Calculated properties

Y2PdGa6 (space group Fm-3m) by r2SCAN → average Bader charge of Y 1.59 e, average Bader charge of Pd -0.81 e, average Bader charge of Ga -0.40 e
O<sub>6</sub>Sr<sub>2</sub>TiV (space group C2/m, No. 12) by r2SCAN+U → average Bader charge of Sr 1.63 e, average Bader charge of Ti 2.36 e, average Bader charge of V 2.23 e, average Bader charge of O -1.31 e
kesterite Cu<sub>2</sub>S<sub>4</sub>SnZn by r2SCAN → average Bader charge of Cu 0.54 e, average Bader charge of Zn 0.94 e, average Bader charge of Sn 1.53 e, average Bader charge of S -0.89 e
Ni9Ga2Te (space group P4/mmm) by r2SCAN → average Bader charge of Ni -0.11 e, average Bader charge of Ga 0.45 e, average Bader charge of Te 0.06 e
CrSTe (space group P3m1, No. 156) by r2SCAN+rVV10 → average Bader charge of Cr 1.20 e, average Bader charge of Te -0.35 e, average Bader charge of S -0.85 e
Nb8W (space group I4/mmm) by r2SCAN → average Bader charge of Nb 0.11 e, average Bader charge of W -0.90 e
GeSr<sub>2</sub>Zn<sub>3</sub> (space group Fmmm, No. 69) by r2SCAN → average Bader charge of Sr 1.37 e, average Bader charge of Zn -0.50 e, average Bader charge of Ge -1.24 e
F<sub>6</sub>Rb<sub>3</sub>Ru (space group P-1, No. 2) by r2SCAN → average Bader charge of Rb 0.91 e, average Bader charge of Ru 1.78 e, average Bader charge of F -0.75 e
CoNiRh<sub>4</sub> (space group C2/m, No. 12) by r2SCAN → average Bader charge of Co 0.43 e, average Bader charge of Ni 0.16 e, average Bader charge of Rh -0.15 e
Ac<sub>4</sub>S<sub>3</sub>Si (space group I4/mmm, No. 139) by r2SCAN+rVV10 → average Bader charge of Ac 1.73 e, average Bader charge of Si -2.11 e, average Bader charge of S -1.60 e
CaGa<sub>2</sub>Ge<sub>2</sub>Sr<sub>2</sub> (space group Immm, No. 71) by r2SCAN → average Bader charge of Sr 1.31 e, average Bader charge of Ca 1.40 e, average Bader charge of Ga -0.54 e, average Bader charge of Ge -1.47 e
YZn5Ga2 (space group Immm) by r2SCAN → average Bader charge of Y 1.66 e, average Bader charge of Zn -0.12 e, average Bader charge of Ga -0.52 e
AuZr6Te2 (space group P-62m, #189) by r2SCAN → average Bader charge of Zr 0.99 e, average Bader charge of Au -2.42 e, average Bader charge of Te -1.77 e
Ba<sub>2</sub>O<sub>7</sub>Ta<sub>2</sub> (space group Cmcm, No. 63) by r2SCAN → average Bader charge of Ba 1.62 e, average Bader charge of Ta 2.96 e, average Bader charge of O -1.31 e
NbRuTe (space group R-3m) by r2SCAN+rVV10 → average Bader charge of Ru -0.87 e, average Bader charge of Nb 1.26 e, average Bader charge of Te -0.39 e
LaPd<sub>2</sub>Sn<sub>2</sub> (space group P4/nmm, No. 129) by r2SCAN → average Bader charge of La 1.60 e, average Bader charge of Pd -0.93 e, average Bader charge of Sn 0.12 e
Br<sub>6</sub>Cs<sub>2</sub>Hg<sub>2</sub>U (space group C2/m, No. 12) by r2SCAN+rVV10 → average Bader charge of Cs 0.85 e, average Bader charge of Hg -0.02 e, average Bader charge of U 2.22 e, average Bader charge of Br -0.65 e
Mn<sub>3</sub>Sc<sub>2</sub>Si<sub>5</sub> (space group Ibam, No. 72) by r2SCAN → average Bader charge of Sc 1.58 e, average Bader charge of Mn -0.20 e, average Bader charge of Si -0.51 e
AgBaNiP (space group P4/nmm, No. 129) by r2SCAN → average Bader charge of Ba 1.22 e, average Bader charge of Ni 0.10 e, average Bader charge of Ag -0.39 e, average Bader charge of P -0.93 e
CuPdY<sub>2</sub> (space group P4/mmm, No. 123) by r2SCAN → average Bader charge of Y 1.58 e, average Bader charge of Pd -1.70 e, average Bader charge of Cu -1.46 e
In<sub>2</sub>TiZr (space group P4/mmm, No. 123) by r2SCAN → average Bader charge of Zr 0.89 e, average Bader charge of Ti 0.83 e, average Bader charge of In -0.86 e
C16H16Br2O4S2 (space group C2/c) by r2SCAN+rVV10 → average Bader charge of C 0.18 e, average Bader charge of H 0.05 e, average Bader charge of O -1.09 e, average Bader charge of S 0.32 e, average Bader charge of Br 0.00 e
CsTlGeO2Se (space group P-1) by r2SCAN+rVV10 → average Bader charge of Cs 0.85 e, average Bader charge of Tl 0.59 e, average Bader charge of Ge 1.98 e, average Bader charge of O -1.29 e, average Bader charge of Se -0.84 e
GaHfPd (space group P-62c, No. 190) by r2SCAN → average Bader charge of Hf 1.70 e, average Bader charge of Pd -1.50 e, average Bader charge of Ga -0.20 e